Computed values

NiPdCu4 (space group P4/mmm)
functional: r2SCAN
ρλ figure of merit along the worst transport axis: 10.7 ×10⁻¹⁶ Ω m²

SrPt2In (space group R-3m)
functional: r2SCAN
plasma frequency ωp: 5.27 eV
root mean square (RMS) electron velocity on the Fermi surface: 8.67 ×10⁵ m/s
λ × ρ0: 16.0 ×10⁻¹⁶ Ω m²
minimum plasma frequency: 2.43 eV
Drude plasma energy (maximum over directions): 6.22 eV
ρ0λ along the best axis: 11.8 ×10⁻¹⁶ Ω m²